Simulation summary

Within DFT-HSE06, Au3 Ti1 in I4/mmm is found to have a D(E) averaged from about 0.2 eV below to about 0.2 eV above EF of 0.604 states/eV per atom and a ⟨vF⟩ of 4.528 10⁵ m/s.

Fe2 Ni1 Pd3 in C2/m was studied in PBEsol+SOC, where its D(E) averaged from about 0.2 eV below to about 0.2 eV above EF equals 0.926 states/eV per atom, its maximum local spin moment equals 3.008 μB and its maximum absolute m_orb over all atomic sites equals 0.061 μB.